Relaxed structures from a DFT study of Sc on Al's site at the intrinsic stacking fault on (111) in AlN (F-43m)

They can include metastable forms, forms that only their symmetry keeps from distorting, and reference structures, such as a clean host or a free molecule. Many lattices were held, and may come from another functional. Learned potentials proposed many of the starting structures, and made any amorphous part.

A periodic cell with the fault and a point defect at one site (131 Al, 132 N and 1 Sc atoms), relaxed in r2SCAN:
264
Lattice="9.2651 -5.3492 0 0 10.6984 0 0 0 27.6933" pbc="T T T"
Al 4.634 -2.674 0.019
Al 7.722 -2.675 0.019
Al 0.001 0 0.019
Al 3.089 0 0.02
Al 6.178 0 0.019
Al 1.545 2.675 0.02
Al 4.633 2.675 0.02
Al 7.722 2.675 0.019
Al 0.002 5.349 0.019
Al 3.089 5.35 0.019
Al 6.177 5.349 0.019
Al 1.545 8.024 0.019
N 4.633 -2.674 1.911
N 7.722 -2.675 1.911
N 0 0 1.912
N 3.089 0 1.912
N 6.178 0 1.912
N 1.545 2.674 1.912
N 4.633 2.674 1.912
N 7.721 2.674 1.911
N 0.001 5.349 1.911
N 3.089 5.349 1.912
N 6.177 5.349 1.911
N 1.545 8.024 1.911
Al 6.177 -3.566 2.537
Al 1.545 -0.891 2.538
Al 4.633 -0.891 2.538
Al 7.722 -0.892 2.538
Al 0.001 1.783 2.538
Al 3.089 1.783 2.539
Al 6.177 1.783 2.538
Al 1.545 4.458 2.538
Al 4.633 4.457 2.538
Al 7.721 4.457 2.538
Al 0.001 7.132 2.537
Al 3.089 7.133 2.538
N 6.177 -3.567 4.43
N 1.544 -0.892 4.431
N 4.633 -0.892 4.431
N 7.722 -0.892 4.43
N 0.001 1.782 4.431
N 3.088 1.782 4.432
N 6.176 1.782 4.43
N 1.545 4.457 4.431
N 4.632 4.457 4.431
N 7.72 4.457 4.43
N 0 7.132 4.43
N 3.089 7.133 4.43
Al 7.721 -4.458 5.055
Al 3.089 -1.783 5.057
Al 6.177 -1.783 5.055
Al 1.544 0.891 5.058
Al 4.633 0.891 5.058
Al 7.721 0.891 5.055
Al 0.001 3.565 5.057
Al 3.089 3.565 5.058
Al 6.176 3.565 5.057
Al 1.544 6.24 5.055
Al 4.633 6.24 5.055
Al 0 8.915 5.055
N 7.721 -4.458 6.947
N 3.088 -1.782 6.95
N 6.176 -1.784 6.947
N 7.72 0.891 6.947
N 0.001 3.564 6.95
N 6.175 3.564 6.95
N 1.544 6.239 6.947
N 4.632 6.239 6.947
N 0 8.914 6.947
N 1.544 0.89 6.95
N 4.632 0.89 6.95
N 3.088 3.565 6.95
Al 7.72 -2.675 7.572
Al 3.088 0.001 7.578
Al 6.177 -0.001 7.573
Al 9.264 -0.001 7.572
Al 1.546 2.672 7.578
Al 4.631 2.672 7.578
Al 7.721 2.674 7.572
Al 3.088 5.348 7.573
Al 6.178 5.348 7.572
Al 1.544 8.021 7.572
Al 4.632 8.022 7.572
Al -0.001 10.697 7.573
N 7.718 -2.673 9.463
N 3.088 0.002 9.474
N 6.177 -0.001 9.465
N 9.261 0 9.463
N 1.546 2.672 9.474
N 4.63 2.672 9.474
N 7.723 2.676 9.463
N 3.088 5.348 9.465
N 6.18 5.349 9.463
N 1.545 8.019 9.463
N 4.631 8.019 9.463
N 0 10.697 9.465
Al 9.259 -3.566 10.088
Al 4.633 -0.899 10.088
Al 7.72 -0.892 10.095
Al 3.088 1.782 10.112
Al 6.182 1.784 10.088
Al 1.54 4.46 10.088
Al 4.637 4.46 10.088
Al 7.722 4.457 10.095
Al 0 7.131 10.092
Al 3.088 7.13 10.095
Al 6.176 7.131 10.092
Al 1.543 9.8 10.088
N 9.251 -3.563 11.975
N 4.635 -0.907 11.975
N 7.721 -0.893 11.99
N 3.088 1.782 12.032
N 6.19 1.786 11.975
N 1.533 4.466 11.975
N 4.643 4.466 11.975
N 7.721 4.457 11.99
N 0 7.131 11.983
N 3.088 7.131 11.99
N 6.177 7.131 11.983
N 1.541 9.791 11.975
Al 3.088 -1.783 12.615
Al 6.181 -1.79 12.618
Al 1.51 0.871 12.594
Al 4.667 0.87 12.594
Al 7.728 0.889 12.618
Al 0.001 3.564 12.615
Al 3.088 3.604 12.593
Al 6.176 3.564 12.615
Al 9.261 3.559 12.618
Al 1.542 6.246 12.618
Al 4.635 6.246 12.618
Al 7.714 6.238 12.618
N 3.089 -1.774 14.505
N 6.2 -1.805 14.503
N 1.406 0.811 14.451
N 4.772 0.811 14.451
N 7.751 0.881 14.503
N 9.243 3.544 14.503
N 0.009 3.56 14.506
N 6.168 3.56 14.506
N 3.089 3.725 14.451
N 7.692 6.231 14.503
N 1.538 6.27 14.503
N 4.64 6.27 14.503
Al 6.177 -3.567 15.13
Al 9.224 -3.578 15.122
Al 4.664 -0.923 15.122
Al 7.728 -0.897 15.122
Sc 3.089 1.782 15.08
Al 6.219 1.771 15.122
Al 1.534 4.498 15.122
Al 4.644 4.498 15.122
Al 7.714 4.453 15.122
Al 0 7.131 15.13
Al 3.089 7.14 15.122
Al 1.514 9.776 15.122
N 6.178 -3.567 17.016
N 9.263 -3.57 17.012
N 4.638 -0.893 17.012
N 7.725 -0.894 17.01
N 6.18 1.779 17.012
N 1.547 4.461 17.012
N 4.632 4.461 17.012
N 7.719 4.456 17.01
N 0.001 7.132 17.016
N 3.089 7.135 17.009
N 1.541 9.806 17.012
N 3.09 1.783 17.132
Al 3.089 -1.781 17.628
Al 6.182 -1.784 17.632
Al 7.725 0.888 17.633
Al 0.004 3.564 17.628
Al 6.175 3.564 17.628
Al 9.262 3.565 17.632
Al 1.547 6.245 17.633
Al 4.632 6.245 17.633
Al 7.719 6.237 17.633
Al 1.533 0.884 17.662
Al 4.646 0.884 17.662
Al 3.089 3.58 17.662
N 3.09 -1.78 19.524
N 6.182 -1.783 19.526
N 1.536 0.886 19.55
N 7.724 0.889 19.526
N 0.004 3.564 19.524
N 6.175 3.564 19.524
N 9.263 3.566 19.526
N 1.547 6.244 19.526
N 4.633 6.244 19.526
N 7.72 6.238 19.526
N 4.644 0.886 19.55
N 3.09 3.578 19.55
Al 4.635 -2.671 20.152
Al 7.725 -2.677 20.152
Al 3.09 0 20.162
Al 6.186 -0.004 20.164
Al 1.546 2.675 20.162
Al 4.634 2.675 20.162
Al 7.72 2.673 20.152
Al 0.005 5.348 20.152
Al 6.175 5.348 20.152
Al 9.259 5.345 20.164
Al 3.09 5.358 20.164
Al 1.545 8.027 20.152
N 4.634 -2.673 22.046
N 7.724 -2.676 22.046
N 7.721 2.674 22.046
N 0.003 5.349 22.046
N 6.177 5.349 22.046
N 1.545 8.026 22.046
N 3.09 0 22.054
N 6.182 -0.002 22.055
N 1.545 2.675 22.054
N 4.635 2.675 22.054
N 9.263 5.347 22.055
N 3.09 5.354 22.055
Al 6.178 -3.566 22.672
Al 1.544 -0.891 22.678
Al 4.635 -0.891 22.678
Al 7.726 -0.893 22.677
Al 0.001 1.782 22.678
Al 3.09 1.783 22.679
Al 6.179 1.782 22.678
Al 1.546 4.459 22.678
Al 4.633 4.459 22.678
Al 7.719 4.456 22.677
Al 0.002 7.132 22.672
Al 3.09 7.137 22.677
N 6.178 -3.566 24.566
N 1.545 -0.891 24.57
N 4.635 -0.891 24.57
N 7.724 -0.892 24.569
N 0.001 1.783 24.57
N 3.09 1.783 24.571
N 6.178 1.783 24.57
N 1.546 4.459 24.57
N 4.634 4.459 24.57
N 7.721 4.457 24.569
N 0.001 7.132 24.566
N 3.09 7.135 24.569
Al 7.722 -4.458 25.194
Al 3.09 -1.782 25.195
Al 6.179 -1.783 25.194
Al 1.545 0.892 25.196
Al 4.634 0.892 25.196
Al 7.723 0.891 25.194
Al 0.002 3.566 25.195
Al 3.09 3.567 25.196
Al 6.177 3.566 25.195
Al 1.546 6.242 25.194
Al 4.634 6.242 25.194
Al 0.001 8.915 25.194
N 7.722 -4.458 27.086
N 3.09 -1.782 27.087
N 6.178 -1.783 27.086
N 1.545 0.892 27.087
N 4.634 0.892 27.087
N 7.723 0.891 27.086
N 0.002 3.566 27.087
N 3.089 3.567 27.088
N 6.177 3.566 27.087
N 1.545 6.241 27.086
N 4.634 6.241 27.086
N 0.001 8.915 27.086

A periodic cell with the fault and a point defect at one site (131 Al, 132 N and 1 Sc atoms), relaxed in r2SCAN:
264
Lattice="9.2651 -5.3492 0 0 10.6984 0 0 0 27.6933" pbc="T T T"
Al 4.633 -2.675 0.017
Al 7.721 -2.675 0.017
Al 0.001 0 0.016
Al 3.089 0 0.016
Al 6.177 0 0.017
Al 1.545 2.674 0.016
Al 4.633 2.675 0.017
Al 7.722 2.674 0.017
Al 0 5.349 0.017
Al 3.089 5.349 0.017
Al 6.177 5.349 0.017
Al 1.545 8.023 0.017
N 4.633 -2.675 1.909
N 7.721 -2.675 1.91
N 0.001 0 1.908
N 3.089 0 1.908
N 6.177 0 1.909
N 1.545 2.674 1.908
N 4.633 2.675 1.91
N 7.722 2.674 1.909
N 0 5.349 1.909
N 3.089 5.349 1.909
N 6.177 5.349 1.909
N 1.545 8.023 1.91
Al 6.177 -3.566 2.536
Al 1.545 -0.892 2.534
Al 4.633 -0.892 2.534
Al 7.721 -0.892 2.536
Al 0 1.783 2.534
Al 3.089 1.783 2.534
Al 6.178 1.783 2.536
Al 1.545 4.457 2.534
Al 4.633 4.458 2.536
Al 7.722 4.458 2.534
Al 0 7.131 2.536
Al 3.089 7.131 2.536
N 6.176 -3.566 4.429
N 1.545 -0.892 4.427
N 4.631 -0.891 4.426
N 7.72 -0.891 4.429
N 0 1.783 4.427
N 3.089 1.783 4.427
N 6.178 1.783 4.429
N 1.544 4.455 4.426
N 4.634 4.458 4.429
N 7.723 4.458 4.426
N 0 7.131 4.429
N 3.089 7.131 4.429
Al 7.722 -4.458 5.053
Al 3.088 -1.783 5.053
Al 6.174 -1.782 5.053
Al 1.545 0.891 5.053
Al 4.633 0.891 5.053
Al 7.721 0.891 5.058
Al 0 3.565 5.053
Al 3.089 3.566 5.053
Al 6.18 3.568 5.053
Al 1.544 6.237 5.053
Al 4.633 6.241 5.058
Al 0.001 8.915 5.053
N 7.722 -4.456 6.945
N 6.17 -1.779 6.944
N 1.545 0.891 6.945
N 4.632 0.893 6.945
N -0.001 3.565 6.945
N 3.09 3.565 6.945
N 6.184 3.57 6.944
N 1.545 6.232 6.944
N 0.002 8.915 6.945
N 3.087 8.915 6.945
N 7.721 0.891 6.952
N 4.633 6.24 6.952
Al 4.629 -2.673 7.576
Al 7.713 -2.67 7.563
Al 0.001 0 7.57
Al 3.088 0 7.57
Al 6.174 0.002 7.576
Al 1.545 2.674 7.57
Al 4.641 2.679 7.563
Al 7.725 2.676 7.576
Al 0 5.345 7.576
Al 3.089 5.345 7.576
Al 6.181 5.351 7.576
Al 1.545 8.014 7.563
N 7.7 -2.662 9.446
N 4.654 2.687 9.447
N 1.545 7.999 9.447
N 0.004 0.002 9.465
N 3.086 0.002 9.465
N 6.17 0.006 9.471
N 9.264 -0.009 9.471
N 1.545 2.671 9.465
N 7.73 2.678 9.471
N 3.091 5.34 9.471
N 6.185 5.355 9.471
N 4.624 8.027 9.471
Al 6.17 -3.559 10.095
Al 9.239 -3.551 10.066
Al 4.627 -0.888 10.101
Al 7.712 -0.888 10.096
Al 3.115 1.798 10.066
Al 6.185 1.79 10.096
Al 1.545 4.451 10.101
Al 4.643 4.461 10.096
Al 7.727 4.461 10.101
Al 0.003 7.122 10.096
Al 3.087 7.122 10.096
Al 1.544 9.777 10.066
N 9.142 -3.494 11.938
N 3.213 1.855 11.938
N 1.545 9.663 11.938
N 4.624 -0.886 11.999
N 7.698 -0.874 11.991
N 6.204 1.795 11.991
N 9.262 1.754 11.991
N 1.545 4.447 11.999
N 4.657 4.475 11.991
N 7.73 4.463 11.999
N 3.092 7.103 11.991
N 6.15 7.144 11.991
Al 6.169 -1.778 12.623
Al 9.236 -1.756 12.618
Sc 1.545 0.892 12.621
Al 4.671 0.904 12.618
Al 7.722 0.892 12.624
Al 9.258 3.527 12.617
Al 3.119 3.593 12.617
Al 6.186 3.571 12.622
Al 1.545 6.231 12.622
Al 4.633 6.241 12.624
Al 7.683 6.254 12.617
Al 3.097 8.876 12.618
N 7.72 -4.454 14.508
N 6.175 -1.781 14.509
N 9.262 -1.784 14.508
N 4.634 0.895 14.508
N 7.721 0.892 14.51
N 3.093 3.565 14.508
N 6.18 3.568 14.509
N 1.545 6.238 14.509
N 4.633 6.241 14.51
N 0.003 8.913 14.508
N 3.086 8.913 14.508
N 1.545 0.892 14.664
Al 6.174 -3.564 15.129
Al 4.63 -0.89 15.126
Al 7.718 -0.889 15.129
Al 6.181 1.785 15.129
Al 1.545 4.454 15.127
Al 4.637 4.46 15.129
Al 7.725 4.46 15.127
Al 0.001 7.128 15.129
Al 3.089 7.128 15.129
Al 9.248 -3.556 15.168
Al 3.107 1.794 15.167
Al 1.545 9.786 15.168
N 6.175 -3.565 17.013
N 9.252 -3.558 17.042
N 4.631 -0.89 17.013
N 7.72 -0.89 17.013
N 3.103 1.791 17.042
N 6.18 1.784 17.013
N 1.545 4.456 17.013
N 4.635 4.459 17.013
N 7.723 4.459 17.013
N 0 7.13 17.013
N 3.089 7.13 17.013
N 1.545 9.791 17.042
Al 6.177 -1.782 17.631
Al 9.263 -1.777 17.641
Al 1.545 0.892 17.626
Al 4.64 0.891 17.641
Al 7.722 0.892 17.632
Al 3.092 3.572 17.641
Al 6.178 3.567 17.631
Al 9.262 3.561 17.641
Al 1.545 6.24 17.631
Al 4.633 6.241 17.632
Al 7.715 6.24 17.641
Al 3.093 8.91 17.641
N 3.092 -1.785 19.531
N 6.178 -1.784 19.525
N 1.545 0.892 19.525
N 4.636 0.89 19.531
N 7.722 0.892 19.525
N 0.001 3.57 19.532
N 3.089 3.57 19.531
N 6.176 3.565 19.525
N 9.262 3.564 19.532
N 1.545 6.242 19.525
N 4.633 6.241 19.525
N 7.718 6.239 19.532
Al 4.635 -2.675 20.155
Al 7.722 -2.675 20.154
Al 0.001 0 20.154
Al 3.089 0 20.154
Al 6.179 -0.002 20.155
Al 1.545 2.674 20.154
Al 4.633 2.674 20.154
Al 7.719 2.674 20.155
Al 6.175 5.348 20.155
Al 0.001 5.352 20.155
Al 3.088 5.352 20.155
Al 1.545 8.024 20.154
N 4.634 -2.675 22.048
N 7.721 -2.675 22.047
N 0 0 22.047
N 3.089 0 22.047
N 6.178 -0.001 22.048
N 1.545 2.674 22.047
N 4.633 2.675 22.047
N 7.721 2.674 22.048
N 6.176 5.348 22.048
N 0.001 5.35 22.048
N 3.089 5.35 22.048
N 1.545 8.024 22.047
Al 6.178 -3.567 22.674
Al 1.545 -0.891 22.673
Al 4.633 -0.892 22.673
Al 7.722 -0.892 22.674
Al 0.001 1.783 22.673
Al 3.089 1.783 22.673
Al 6.177 1.782 22.674
Al 1.545 4.458 22.674
Al 4.632 4.457 22.674
Al 7.721 4.458 22.674
Al 0.001 7.133 22.674
Al 3.089 7.133 22.674
N 6.177 -3.566 24.566
N 1.545 -0.892 24.566
N 4.633 -0.892 24.566
N 7.722 -0.892 24.566
N 0.001 1.783 24.566
N 3.089 1.783 24.566
N 6.177 1.783 24.567
N 1.545 4.457 24.566
N 4.633 4.457 24.567
N 7.722 4.458 24.566
N 0.001 7.132 24.567
N 3.089 7.132 24.567
Al 7.721 -4.458 25.192
Al 3.089 -1.783 25.192
Al 6.177 -1.783 25.192
Al 1.545 0.891 25.191
Al 4.633 0.891 25.192
Al 7.722 0.891 25.192
Al 0.001 3.566 25.192
Al 3.089 3.566 25.192
Al 6.177 3.566 25.192
Al 1.545 6.24 25.192
Al 4.633 6.241 25.192
Al 0.001 8.915 25.192
N 7.721 -4.458 27.084
N 3.089 -1.783 27.084
N 6.177 -1.783 27.084
N 1.545 0.891 27.083
N 4.633 0.891 27.084
N 7.722 0.891 27.084
N 0 3.566 27.084
N 3.089 3.566 27.084
N 6.178 3.566 27.084
N 1.545 6.24 27.084
N 4.633 6.24 27.084
N 0.001 8.915 27.084

A periodic cell with the fault and a point defect at one site (131 Al, 132 N and 1 Sc atoms), relaxed in r2SCAN:
264
Lattice="9.2651 -5.3492 0 0 10.6984 0 0 0 27.6933" pbc="T T T"
Al 4.634 -2.676 0.02
Al 7.723 -2.676 0.022
Al 3.089 -0.001 0.022
Al 6.178 -0.002 0.02
Al 1.545 2.674 0.022
Al 4.632 2.673 0.022
Al 7.721 2.673 0.02
Al 0.001 5.349 0.02
Al 3.089 5.349 0.02
Al 6.177 5.347 0.02
Al 1.545 8.024 0.022
Al 0 10.697 0.022
N 4.634 -2.676 1.913
N 7.722 -2.676 1.915
N 0.001 -0.001 1.915
N 3.089 -0.001 1.915
N 6.178 -0.001 1.913
N 1.545 2.674 1.915
N 4.633 2.673 1.914
N 7.721 2.673 1.913
N 0.001 5.349 1.913
N 3.089 5.349 1.913
N 6.177 5.348 1.913
N 1.545 8.023 1.915
Al 6.178 -3.567 2.54
Al 1.545 -0.892 2.541
Al 4.634 -0.893 2.54
Al 7.722 -0.893 2.54
Al 0.001 1.782 2.541
Al 3.089 1.782 2.541
Al 6.177 1.782 2.54
Al 1.545 4.457 2.54
Al 4.633 4.457 2.54
Al 7.721 4.457 2.54
Al 0.001 7.132 2.54
Al 3.089 7.132 2.54
N 6.178 -3.567 4.432
N 1.545 -0.892 4.434
N 4.634 -0.893 4.433
N 7.722 -0.892 4.432
N 0.001 1.782 4.434
N 3.089 1.782 4.434
N 6.177 1.782 4.432
N 1.545 4.457 4.433
N 4.633 4.457 4.432
N 7.721 4.457 4.433
N 0.001 7.132 4.432
N 3.089 7.132 4.432
Al 7.722 -4.459 5.059
Al 3.089 -1.784 5.059
Al 6.178 -1.784 5.058
Al 1.545 0.891 5.06
Al 4.633 0.89 5.059
Al 7.722 0.891 5.057
Al 0.001 3.565 5.059
Al 3.089 3.565 5.059
Al 6.177 3.565 5.058
Al 1.545 6.241 5.058
Al 4.633 6.24 5.057
Al 0.001 8.915 5.059
N 7.721 0.891 6.949
N 4.633 6.24 6.949
N 7.722 -4.459 6.952
N 3.089 -1.783 6.952
N 6.178 -1.784 6.951
N 1.545 0.891 6.953
N 4.632 0.89 6.952
N 0.001 3.565 6.952
N 3.088 3.565 6.952
N 6.176 3.565 6.951
N 1.545 6.241 6.951
N 0.001 8.915 6.951
Al 4.634 -2.676 7.575
Al 7.723 -2.676 7.577
Al 0.001 -0.001 7.579
Al 3.089 -0.001 7.579
Al 6.178 -0.001 7.575
Al 1.545 2.673 7.579
Al 4.632 2.673 7.577
Al 7.721 2.674 7.575
Al 0 5.349 7.575
Al 3.089 5.349 7.575
Al 6.177 5.348 7.575
Al 1.545 8.024 7.577
N 7.723 -2.676 9.471
N 0.001 0 9.473
N 3.088 -0.001 9.473
N 6.177 0 9.466
N 1.544 2.673 9.473
N 4.631 2.673 9.471
N 7.721 2.674 9.466
N 0 5.349 9.466
N 3.089 5.348 9.466
N 6.177 5.349 9.466
N 1.545 8.025 9.471
N 4.633 8.023 9.466
Al 6.177 -3.567 10.093
Al 1.545 -0.891 10.102
Al 4.634 -0.893 10.092
Al 7.721 -0.892 10.093
Al 0.002 1.782 10.102
Al 3.087 1.781 10.102
Al 6.178 1.783 10.093
Al 1.545 4.459 10.092
Al 4.634 4.457 10.093
Al 7.72 4.456 10.092
Al 0 7.131 10.093
Al 3.089 7.131 10.093
N 6.175 -3.566 11.984
N 1.545 -0.89 12
N 4.636 -0.894 11.983
N 7.719 -0.891 11.984
N 0.002 1.781 12
N 3.087 1.781 12
N 6.179 1.783 11.984
N 1.544 4.46 11.983
N 4.635 4.458 11.984
N 7.718 4.455 11.983
N 0 7.129 11.984
N 3.089 7.129 11.984
Al 3.095 -1.788 12.61
Al 6.178 -1.785 12.616
Al 1.544 0.891 12.636
Al 4.64 0.887 12.61
Al 7.721 0.891 12.614
Al 0 3.573 12.61
Al 3.089 3.573 12.61
Al 6.176 3.565 12.616
Al 9.259 3.561 12.61
Al 1.545 6.242 12.616
Al 4.633 6.24 12.614
Al 7.715 6.236 12.61
N 6.179 -1.785 14.501
N 9.263 -1.768 14.487
N 1.544 0.891 14.545
N 4.647 0.885 14.487
N 7.721 0.891 14.495
N 3.091 3.581 14.487
N 6.175 3.564 14.501
N 9.253 3.556 14.487
N 1.545 6.242 14.501
N 4.633 6.24 14.495
N 7.707 6.234 14.487
N 3.101 8.905 14.487
Al 9.231 -3.547 15.094
Al 4.634 -0.893 15.117
Al 7.717 -0.887 15.12
Al 3.123 1.802 15.094
Al 6.183 1.783 15.12
Al 9.263 1.776 15.12
Al 1.544 4.458 15.117
Al 4.637 4.462 15.12
Al 7.72 4.456 15.117
Al 3.091 7.126 15.12
Al 6.171 7.132 15.12
Al 1.544 9.767 15.094
N 9.128 -3.487 16.954
N 4.627 -0.889 17.006
N 7.7 -0.872 17.006
N 6.205 1.791 17.006
N 9.258 1.754 17.006
N 3.226 1.862 16.954
N 1.545 4.45 17.006
N 4.654 4.477 17.006
N 7.727 4.461 17.006
N 3.096 7.103 17.006
N 6.149 7.14 17.006
N 1.544 9.647 16.954
Al 6.172 -1.781 17.624
Al 9.239 -1.751 17.624
Sc 1.544 0.891 17.586
Al 4.674 0.898 17.624
Al 7.721 0.891 17.632
Al 9.251 3.526 17.624
Al 3.115 3.598 17.624
Al 6.182 3.569 17.624
Al 1.544 6.234 17.624
Al 4.633 6.24 17.632
Al 7.68 6.247 17.624
Al 3.103 8.875 17.624
N 3.093 -1.784 19.523
N 6.179 -1.785 19.521
N 4.635 0.888 19.522
N 7.721 0.891 19.527
N 0.002 3.569 19.523
N 3.087 3.569 19.523
N 6.175 3.564 19.521
N 9.261 3.565 19.523
N 1.545 6.242 19.521
N 4.633 6.24 19.527
N 7.719 6.237 19.523
N 1.544 0.891 19.651
Al 7.723 -2.677 20.149
Al 4.631 2.673 20.149
Al 1.544 8.026 20.149
Al 4.637 -2.676 20.153
Al 3.1 -0.007 20.184
Al 6.179 -0.004 20.153
Al 1.545 2.688 20.184
Al 7.717 2.673 20.153
Al 6.174 5.345 20.153
Al 9.254 5.342 20.184
Al 0.002 5.352 20.153
Al 3.088 5.352 20.153
N 4.636 -2.676 22.047
N 7.724 -2.677 22.045
N 6.179 -0.004 22.047
N 4.63 2.672 22.045
N 7.718 2.673 22.047
N 6.175 5.346 22.047
N 0.002 5.352 22.047
N 3.087 5.352 22.047
N 1.544 8.026 22.044
N 3.1 -0.007 22.072
N 1.545 2.686 22.072
N 9.255 5.342 22.072
Al 1.545 -0.892 22.683
Al 4.641 -0.897 22.685
Al 7.725 -0.893 22.673
Al 0.001 1.782 22.683
Al 3.089 1.782 22.683
Al 6.174 1.78 22.673
Al 1.545 4.466 22.685
Al 4.63 4.456 22.673
Al 7.713 4.452 22.685
Al 0 7.135 22.673
Al 3.089 7.135 22.673
Al 6.18 7.129 22.673
N 4.638 -0.895 24.576
N 7.723 -0.893 24.567
N 0 1.782 24.575
N 3.089 1.782 24.575
N 6.176 1.781 24.567
N 1.545 4.462 24.576
N 4.631 4.456 24.567
N 7.717 4.454 24.576
N 0 7.133 24.567
N 3.089 7.133 24.567
N 6.179 7.13 24.567
N 1.545 9.805 24.575
Al 3.09 -1.783 25.197
Al 6.181 -1.786 25.196
Al 1.545 0.891 25.199
Al 4.634 0.889 25.197
Al 7.721 0.891 25.193
Al 0.002 3.566 25.197
Al 3.088 3.566 25.197
Al 6.173 3.563 25.196
Al 9.264 3.566 25.197
Al 1.545 6.244 25.196
Al 4.633 6.24 25.193
Al 7.721 6.238 25.197
N 3.09 -1.784 27.089
N 6.18 -1.785 27.089
N 1.545 0.89 27.091
N 4.634 0.89 27.089
N 7.722 0.891 27.086
N 0.001 3.566 27.089
N 3.089 3.566 27.089
N 6.175 3.564 27.089
N 1.545 6.242 27.089
N 4.633 6.24 27.086
N 7.721 6.239 27.089
N 0 8.914 27.089
